Computed values

unsupported w-AlN(101̄0) film (P6_3mc, 6 cation layers), 2×1 supercell, 4 H₂O adsorbed on each surface per 31 Å² cell by one-shot HSE06 on r2SCAN+rVV10 orbitals and geometries (remark: not checked against measurements; sensitive to the arrangement of H; the k-mesh can miss a band edge) → ionisation energy (mean of both faces) 6.57 eV, electron affinity χ (two-surface average) 1.92 eV, calculated band gap (counting any surface states) 4.65 eV
vacuum-separated HfO₂ (110) slab containing 6 cation layers and constructed from the monoclinic structure (space group P21/c), pristine surface by one-shot HSE06 on r2SCAN+rVV10 orbitals and geometries (remark: not checked against measurements; the k-mesh can miss a band edge) → ionisation energy (mean of both faces) 6.86 eV, electron affinity χ (two-surface average) 1.53 eV, calculated band gap (counting any surface states) 5.33 eV